Computed values

RuZnGaAl (space group #216) by OFR2 => atomic volume 13.7 Å³ per atom